Calculated properties

Formula, Case, Theory, Remark, Result
"SiOCH, modeled as methylated amorphous SiO2 with 2.8 Si-CH3 and 1.4 OH per nm²", "reaction CCTBA → Co2(CO)5(C6H10)* + CO (CCTBA = dicobalt hexacarbonyl tert-butylacetylene), 1.45 nm² cell", rev-vdW-DF2//r2SCAN+rVV10, "r2SCAN+rVV10 missed its lab check on barriers; from a constrained structure, not a true saddle; one patch of a glass that a learned potential made; the slab may have a lower form", barrier height measured from the adsorbed state 1.48 eV; saddle-point energy relative to the isolated reactants 0.82 eV
clean TiN(100), "reaction Mo(CO)6 → Mo(CO)5* + CO* at a full inhibitor layer of 2,2,6,6-tetramethyl-3,5-heptanedione (enol) (bound by Hthd → C11H19O2* + ½ H2; 1.7 per nm²), 1.78 nm² cell", optB88-vdW//r2SCAN+rVV10, not checked against measurements; an unconfirmed saddle; its electronic state is in doubt, barrier height measured from the adsorbed state 0.85 eV
amorphous HfO2 with 6.7 OH per nm², "reaction CoCp(CO)2 → Co(C5H5)(CO)* + CO (CoCp(CO)2 = dicarbonyl(cyclopentadienyl)cobalt), 1.19 nm² cell", HSE06-D3(BJ)//r2SCAN+rVV10, r2SCAN+rVV10 missed its lab check on barriers; a higher saddle may lie on the way; one patch of a glass that a learned potential made; other bonds change too; the saddle may be that of another motion, barrier height measured from the adsorbed state 1.47 eV; saddle-point energy relative to the isolated reactants 0.37 eV
"Si(100)-(2×1), with one OH and one H on each dimer, and every OH on the same side of the row", "reaction Si-H* + Hf(NEtMe)4 → Si-Hf(NEtMe)3* + HNEtMe (Hf(NEtMe)4 = tetrakis(ethylmethylamido)hafnium), 1.18 nm² cell", r2SCAN+rVV10, this method missed its lab check on barriers; crowded by its periodic images, barrier height measured from the adsorbed state 1.02 eV; saddle-point energy relative to the isolated reactants -0.24 eV
amorphous Si3N4 with 4.3 NH2 and 4.3 NH per nm², "reaction N-H* + Cu(hfac)2 → N-Cu(hfac)* + Hhfac (Cu(hfac)2 = bis(hexafluoroacetylacetonato)copper), 2.33 nm² cell", rev-vdW-DF2//r2SCAN+rVV10, "r2SCAN+rVV10 missed its lab check on barriers; a lower, reacted state exists; an unconfirmed saddle; its edge-sharing tetrahedra may be unusually reactive; one patch of a glass that a learned potential made; the saddle may be that of another motion; the slab has a lower form", barrier height measured from the adsorbed state 1.05 eV